| crystal | symmetry | case | theory | VBM depth below vacuum [eV] |
|---|---|---|---|---|
| YAlN2 | Pna21 | (010) surface, 3.5 Å film | GGA-PBEsol | 3.64 |